| Compound | Case | Theory | Remark | Isotropic ²⁷Al HFCC [MHz] | ²⁷Al dipolar hyperfine coupling b (A_∥ = a_iso + 2b) [MHz] |
|---|---|---|---|---|---|
| corundum (aluminum(III) oxide) | Cl_O-F_O pair, charge -1, spin 1/2, about C1 symmetry, nucleus: Al with 5 O at 1.83 to 2.23 Å, 2.44 Å from the atom with the most spin | DD-PBE0 on HSE06 geometries | this charge is never the stable one; the isotropic part lacks core polarization | 806 | 28.4 |